According to r2SCAN with HSE06 band edges, Tb on Sr's site in SrGa2O4 (space group P21/c) (site 4e at 0.2 0.15 0.2, in the growth that favours it most) (remark: further charges may be stable) has a ΔHf (EF = E_VBM + Eg/2) of -0.44 eV.
According to r2SCAN with HSE06 band edges, C replacing As (C_As) in Ba3(BO3)As (space group P63/mmc) (in the growth regime where the defect forms most readily) has a ΔHf (EF = E_VBM + Eg/2) of 3.20 eV.
According to r2SCAN with HSE06 band edges, a vacant S site (Va_S) in TlTaS3 (space group Pnma) (4c site (0.25, 0.25, 0.79), most favorable growth conditions for this defect) (remark: further charges may be stable) has a ΔHf (EF = E_VBM + Eg/2) of -0.03 eV.
According to r2SCAN with HSE06 band edges, S on Se's site in Ag2Ga2SeS3 (space group C2) (in the growth that favours it most) has a ΔHf (EF = E_VBM + Eg/2) of 0.00 eV.
According to r2SCAN with HSE06 band edges, N replacing O (N_O) in Mg3ZnO4 (space group P4/mmm) (Wyckoff 1d, x = 0.5, y = 0.5, z = 0.5, most favourable chemical potentials for this defect) has a ΔHf (EF = E_VBM + Eg/2) of 2.05 eV.
At the r2SCAN with HSE06 band edges level, Sb replacing Te (Sb_Te) in BaTe4O9 (space group C2/c) (Wyckoff site 8f, x = 0.2, y = 0.02, z = 0.45, optimal growth conditions for forming this defect) (remark: further charges may be stable) shows a ΔHf (EF = E_VBM + Eg/2) of 0.74 eV.
According to r2SCAN+rVV10 with HSE06 band edges, H at an interstitial site (H_i) in AgZn2InTe4 (space group I-42m) (in the growth regime where the defect forms most readily) has a ΔHf (EF = E_VBM + Eg/2) of 1.93 eV.
At the r2SCAN with HSE06 band edges level, F replacing O (F_O) in DyBi2O4I (space group P4/mmm) (in the growth regime where the defect forms most readily) shows a ΔHf (EF = E_VBM + Eg/2) of -0.18 eV.
At the r2SCAN with HSE06 band edges level, the Na self-interstitial (Na_i) in natrotantite (Na2Ta4O11) (in the growth regime where the defect forms most readily) (remark: further charges may be stable) shows a ΔHf (EF = E_VBM + Eg/2) of 0.36 eV.
According to r2SCAN with HSE06 band edges, N on O's site in YOF (space group P21/c) (in the growth that favours it most) has a ΔHf (EF = E_VBM + Eg/2) of 1.47 eV.
At the r2SCAN+rVV10 with HSE06 band edges level, As replacing Ge (As_Ge) in Ge4SeS3 (space group P-1) (2i site at (0.11, 0.25, 0.12), under the growth conditions most favorable for the defect) shows a ΔHf (EF = E_VBM + Eg/2) of 1.13 eV.
According to r2SCAN+rVV10 with HSE06 band edges, F replacing Se (F_Se) in Ga4SnSb2Se (space group I-42m) (in the growth regime where the defect forms most readily) (remark: further charges may be stable) has a ΔHf (EF = E_VBM + Eg/2) of 1.60 eV.
According to r2SCAN with HSE06 band edges, Hg on the Mg site (Hg_Mg) in MgHgS2 (space group P3m1) (in the growth regime where the defect forms most readily) has a ΔHf (EF = E_VBM + Eg/2) of 0.04 eV.
According to r2SCAN with HSE06 band edges, In on the Sc site (In_Sc) in Sc3InS6 (space group R3) (Wyck. 3a, frac. coords. 0 0 0, most defect-favoring growth limit) (remark: further charges may be stable) has a ΔHf (EF = E_VBM + Eg/2) of -0.06 eV.
According to r2SCAN+rVV10 with HSE06 band edges, F replacing Te (F_Te) in Ag2Ga2Te3Se (space group C2) (Wyck. 2a, frac. coords. 0 0.71 0, most defect-favoring growth limit) has a ΔHf (EF = E_VBM + Eg/2) of 1.81 eV.
According to r2SCAN with HSE06 band edges, Li at an interstitial site (Li_i) in fluorite CeO2 (in the growth regime where the defect forms most readily) (remark: further charges may be stable) has a ΔHf (EF = E_VBM + Eg/2) of -0.06 eV.